Calculated properties

RhPd in P4/mmm, -1.2% [110] uniaxial strain by MACE-MPA-0 (machine-learned potential) -> energy relative to the unstrained structure 0.870 meV atom⁻¹, uniaxial stress (tension positive) -1.561 GPa
Bi2SbGaTe6 in Cm, +0.75% (100) biaxial strain by rev-vdW-DF2 -> energy relative to the unstrained structure 0.586 meV atom⁻¹, direction-averaged in-plane stress σ_ip (positive for tension) 0.403 GPa
MoTe2, sheet, isotropic in-plane strain of +2.4% by DFT (PBEsol) -> energy relative to the unstrained structure 12.97 meV atom⁻¹, mean normal membrane stress (tension positive) 2.422 N/m
NaH6TeO6F in R3, -1.6% [0001] uniaxial strain by DFT (PBE) -> energy relative to the unstrained structure 0.493 meV atom⁻¹, uniaxial stress (tension positive) -0.858 GPa